Computed values

ThNbB4 (Cmmm) was studied in DFT (r2SCAN), where its net spin moment equals 0.0 Bohr magnetons per atom.
MoC (Amm2) was studied in DFT (r2SCAN), where its net spin moment equals 0.0 Bohr magnetons per atom.
2H-BaMnO3 (P63/mmc) was studied in DFT (r2SCAN), where its net spin moment equals 0.0 Bohr magnetons per atom.
Within DFT (r2SCAN), Y2Ir3In (R-3m) is found to have a net spin moment of 0.0 Bohr magnetons per atom.
Cu2CoScO5 (Cc) was studied in r2SCAN+U, where its net spin moment equals 0.0 Bohr magnetons per atom.
CdF2 (P42/mnm) was studied in DFT (r2SCAN), where its net spin moment equals 0.0 Bohr magnetons per atom.
Within DFT (r2SCAN), Ca3Mn2Ni4As6 (I4/mmm) is found to have a net spin moment of 0.0 Bohr magnetons per atom.
Within r2SCAN+rVV10, Au2HfS3 (R-3m) is found to have a net spin moment of 0.0 Bohr magnetons per atom.